crystal; case; method; remark; log10 of the uptake rate on TiN(100) over that on Si3N4 (150 °C); log10 of the uptake rate on TiN(100) over that on Si3N4 (250 °C)
clean TiN(100) versus NH2/NH-terminated amorphous Si3N4 (4.3 and 4.3 nm⁻², respectively); "initial uptake of bis(ethylcyclopentadienyl)ruthenium after the inhibitor hexanethiol (100 Pa; a full layer wherever it stays), precursor pressure of 10 Pa"; transition-state theory on optB88-vdW//r2SCAN+rVV10 (no better than guessing on published processes); "r2SCAN+rVV10 missed its lab check on sticking probabilities; first steps on ideal surfaces, not a film's selectivity; one patch of a glass that a learned potential made; the slab has a lower form; this approach missed its lab check on selectivity; uptake on Si3N4 is rough; uptake on TiN(100) may be too low"; -60.3; -48.7